Simulation summary

Q: What does r2SCAN give for Co5Pt2Fe2Mn (space group #123)?
A: The density is 11.46 g cm⁻³, the average distance from each atom to its closest neighbor is 2.490 angstrom, the lattice parameter a is 2.842 angstrom, the c is 15.28 angstrom and the mean distance between the cobalt site and the 12 closest atoms is 2.627 angstrom.

Q: What does PBEsol give for Ni5Co6Nb (space group #65)?
A: The density is 9.308 g cm⁻³, the average distance from each atom to its closest neighbor is 2.375 angstrom, the lattice parameter a is 4.091 angstrom, the b lattice parameter is 12.44 angstrom, the c is 5.190 angstrom and the mean first-shell distance at the Ni site is 2.514 angstrom.